Calculated properties

Compound  Case  Theory  ΔE<sub>sub</sub> [eV]
pseudobrookite-type aluminium titanate  Se on the Al site (SeAl), 1/12 substitution  HSE06 hybrid DFT  9.5